First-principles data

Q: What does HSE03 give for Au₂Nb [P6/mmm]?
A: The mean density of states in a window of roughly ±0.4 eV centred on E_F is 0.277 states/eV per atom.

Q: What does LDA give for Fe₂Ba₂OSe₂F₂ [I4/mmm]?
A: The mean density of states in a window of roughly ±0.4 eV centred on E_F is 0.456 states/eV per atom, the spin polarisation of the electronic states near the Fermi level is -74.10 % and the maximum spin magnetic moment on a single atom is 3.451 Bohr magnetons.

Task: estimate the LDA result for NbHf₂Sc₃N₆ [C2/m].
Answer: mean density of states in a window of roughly ±0.4 eV centred on E_F 0.296 states/eV per atom

Q: What does v2-sregTM give for Al₁₂W [Im-3] (remark: doubtful)?
A: The mean density of states in a window of roughly ±0.4 eV centred on E_F is 0.323 states/eV per atom.

Q: What does r²SCAN+D3(BJ) give for bromine incorporated on the sulfur sublattice (site 1 of 7) in Mo₂Nb₂S₇Se [P3m1] (1 out of 21)?
A: The mean density of states in a window of roughly ±0.4 eV centred on E_F is 0.331 states/eV per atom.

Q: What does r2SCAN give for arsenic incorporated on the palladium sublattice in L12 Pd₃Ti (1 out of 24)?
A: The mean density of states in a window of roughly ±0.4 eV centred on E_F is 0.866 states/eV per atom.

Q: What does r2SCAN give for Zn substituting for In (7-fold site) in Au5In3 [Cmcm] (1 in 12)?
A: The mean density of states in a window of roughly ±0.4 eV centred on E_F is 0.297 states/eV per atom.

Task: estimate the r2SCAN result for S substituting for N (site 1 of 3) in ZrNb2N3 [P-6m2] (1 in 24).
Answer: mean density of states in a window of roughly ±0.4 eV centred on E_F 0.299 states/eV per atom

Task: estimate the PBEsol result for gallium incorporated on the silicon sublattice (next to 3 Co, 3 Mo, 1 Ru and 3 Si) in Co₂RuMo₃Si₃ [P3m1] (1 out of 12).
Answer: mean density of states in a window of roughly ±0.4 eV centred on E_F 0.593 states/eV per atom

Q: What does HSE06 give for a neutral Mg vacancy (11-fold site) in CaMg6In4 [P-6m2] (33-atom cell)?
A: The mean density of states in a window of roughly ±0.4 eV centred on E_F is 0.318 states/eV per atom.

Task: estimate the PBEsol result for the neutral indium vacancy in InSrBa₂O [P4/mmm] (supercell of 40 atoms).
Answer: mean density of states in a window of roughly ±0.4 eV centred on E_F 0.599 states/eV per atom

Q: What does r2SCAN give for Sn₃AuBa [I4mm]?
A: The mean density of states in a window of roughly ±0.4 eV centred on E_F is 0.286 states/eV per atom.

Task: estimate the HSE06 result for aluminum incorporated on the boron sublattice (3-fold site) in Nb₃B₄ [C2/m] (1 out of 20).
Answer: mean density of states in a window of roughly ±0.4 eV centred on E_F 0.251 states/eV per atom

Task: estimate the r2SCAN result for a neutral native manganese interstitial in MnAg₂GeTe₄ [I-42m] (supercell of 32 atoms).
Answer: mean density of states in a window of roughly ±0.4 eV centred on E_F 0.181 states/eV per atom, spin polarisation of the electronic states near the Fermi level -11.30 %, net magnetic moment of the simulation cell (spin only) 23.61 Bohr magnetons and maximum spin magnetic moment on a single atom 4.458 Bohr magnetons

Q: What does r2SCAN give for Ga substituting for Si (9-fold site) in La5Si3O [Fmmm] (1 in 12)?
A: The mean density of states in a window of roughly ±0.4 eV centred on E_F is 0.779 states/eV per atom.

Q: What does HISS give for Zn₉Mg₂Ca [C2/m]?
A: The mean density of states in a window of roughly ±0.4 eV centred on E_F is 0.229 states/eV per atom.

Task: estimate the r²SCAN+D3(BJ)-ATM result for Sn substituting for Tl in YPdTl [P31m] (1 in 9).
Answer: mean density of states in a window of roughly ±0.4 eV centred on E_F 0.548 states/eV per atom

Q: What does LDA give for selenium incorporated on the phosphorus sublattice in Sc₆P₂S₃O [P-1] (1 out of 6)?
A: The mean density of states in a window of roughly ±0.4 eV centred on E_F is 0.427 states/eV per atom.

Q: What does LDA give for Al₄Ni₂PtCo [I4/mmm]?
A: The mean density of states in a window of roughly ±0.4 eV centred on E_F is 0.562 states/eV per atom, the spin polarisation of the electronic states near the Fermi level is -0.38 % and the maximum spin magnetic moment on a single atom is 0.024 Bohr magnetons.

Task: estimate the HSEsol result for the neutral sulfur vacancy (site 4 of 4) in Sn₃TaS₈ [P2/m] (supercell of 24 atoms).
Answer: mean density of states in a window of roughly ±0.4 eV centred on E_F 0.199 states/eV per atom

Q: What does r2SCAN give for chlorine incorporated on the carbon sublattice (next to 6 Ti) in Ga₂TaTi₃C₂ [P3m1] (1 out of 8)?
A: The mean density of states in a window of roughly ±0.4 eV centred on E_F is 0.369 states/eV per atom.

Task: estimate the r2SCAN result for a neutral Al vacancy (next to 6 Al, 2 Cu and 4 Mo) in Mo4NiCuAl10 [Pmmm] (32-atom cell).
Answer: mean density of states in a window of roughly ±0.4 eV centred on E_F 0.448 states/eV per atom, spin polarisation of the electronic states near the Fermi level -41.69 %, net magnetic moment of the simulation cell (spin only) 3.643 Bohr magnetons and maximum spin magnetic moment on a single atom 0.792 Bohr magnetons

Task: estimate the PBEsol result for Zr₂Hf₅N₇ [I4/mmm].
Answer: mean density of states in a window of roughly ±0.4 eV centred on E_F 0.301 states/eV per atom

Task: estimate the HSE06 result for Os4Ga [I4/m].
Answer: mean density of states in a window of roughly ±0.4 eV centred on E_F 0.677 states/eV per atom

Q: What does PBEsol give for W substituting for V (site 1 of 7) in V15Mn [Cmmm] (1 in 30)?
A: The mean density of states in a window of roughly ±0.4 eV centred on E_F is 1.433 states/eV per atom.

Task: estimate the HSE03 result for In₆AsSb₅ [P4mm] (remark: doubtful).
Answer: mean density of states in a window of roughly ±0.4 eV centred on E_F 0.260 states/eV per atom

Task: estimate the r2SCAN result for CuRhMg₅ [C2/m].
Answer: mean density of states in a window of roughly ±0.4 eV centred on E_F 0.385 states/eV per atom

Q: What does HSE06 give for lead incorporated on the bismuth sublattice in Bi₃Sr₅ [P6₃/mcm] (1 out of 12)?
A: The mean density of states in a window of roughly ±0.4 eV centred on E_F is 0.227 states/eV per atom.

Task: estimate the r2SCAN result for neutral lanthanum on the gold site (4-fold site) in Ga₄ZnAu₃La₂ [P-4m2] (supercell of 30 atoms).
Answer: mean density of states in a window of roughly ±0.4 eV centred on E_F 0.421 states/eV per atom

Task: estimate the HSE06 result for Ga₆RhY₂ [P-3].
Answer: mean density of states in a window of roughly ±0.4 eV centred on E_F 0.449 states/eV per atom

Task: estimate the SG4 result for TaZr₄Hf₃N₈ [R-3m].
Answer: mean density of states in a window of roughly ±0.4 eV centred on E_F 0.317 states/eV per atom

Q: What does PBEsol give for neutral chromium on the hafnium site (site 2 of 2) in CrMo₂HfN₄ [Pm] (supercell of 32 atoms)?
A: The mean density of states in a window of roughly ±0.4 eV centred on E_F is 0.424 states/eV per atom, the spin polarisation of the electronic states near the Fermi level is 2.29 %, the net magnetic moment of the simulation cell (spin only) is 0.259 Bohr magnetons and the maximum spin magnetic moment on a single atom is 1.751 Bohr magnetons.